[PBEsol] tetragonal TaNiF6 (I4/mmm): net magnetic moment μ = 0.1 Bohr magnetons per atom